DFT results

Task: estimate the PBEsol ΔSCF on r²SCAN+rVV10 geometries result for a Hf atom (bonded to 3 N and 5 C, and to O of the surface) of intact adsorbed HfCp(NMe2)3 on clean (0001) surface of hexagonal La2O3 (adsorbate coverage of 0.83 per nm²) (remark: not checked against measurements; a little less sure, as it converged slowly; less sure for a transition metal in a compound).
Answer: Hf 4f7/2 CLS (reference: Hf coordinated to 3 N and 5 C in a free CpHf(NMe2)3 molecule) 0.02 eV

Q: What does HSE06 ΔSCF on r²SCAN+rVV10 geometries give for a surface Hf atom (bonded to 6 O, and to O of the adsorbate; 1.6 Å below the adsorbate-free surface's top heavy atom) beside the adsorbed product of the step O-H* + VOCl3 → O-VOCl2* + HCl on hydroxylated (-111) face of monoclinic-phase HfO2 bearing 2.3 terminal and 2.3 bridging OH groups per square nanometer (adsorbate coverage of 0.76 per nm²) (remark: its lab check passed, but had no case like this; the product may have lower forms; less sure for a transition metal in a compound)?
A: The Hf 4f7/2 relative binding energy (substrate line set to zero) is 0.13 eV.

Q: What does r²SCAN ΔSCF on r²SCAN+rVV10 geometries give for a Hf atom (bonded to 4 N, and to O of the surface) of intact adsorbed Hf(NEtMe)4 on amorphous Al2O3 surface with OH at an areal density of 7.2 nm⁻² (adsorbate coverage of 0.45 per nm²) (remark: not checked against measurements; one small patch, and a learned potential made the glass; the surface is metastable, as it has a lower form; at best metastable, as a reacted form is lower; less sure for a transition metal in a compound)?
A: The hafnium 4f7/2 photoemission binding-energy shift ΔEb, referenced to Hf bound to 4 N in tetrakis(ethylmethylamino)hafnium gas is 0.75 eV, the Hf 4f7/2 ΔBE (initial state) relative to Hf bonded to 4 N in gaseous tetrakis(ethylmethylamino)hafnium is 1.37 eV and the final-state part of the Hf 4f7/2 CLS vs. Hf bonded to 4 N in gas-phase TEMAH is -0.62 eV.